Calculated properties

Compound	Method	Remark	Result
a-Zr10.7Ge1.7Te21O66.7	r²SCAN+rVV10	a learned potential made the glass	specific heat capacity in the harmonic approximation at 100 K 0.185 J/(g K); specific heat capacity in the harmonic approximation at 150 K 0.264 J/(g K); specific heat capacity in the harmonic approximation at 200 K 0.322 J/(g K); specific heat capacity in the harmonic approximation at 250 K 0.365 J/(g K); specific heat capacity in the harmonic approximation at 300 K 0.397 J/(g K); specific heat capacity in the harmonic approximation at 400 K 0.439 J/(g K)
a-Si26.5Ca12.8Mg4.9O26.2N29.6	DFT (r2SCAN)	a learned potential made the glass	static dielectric constant 10.112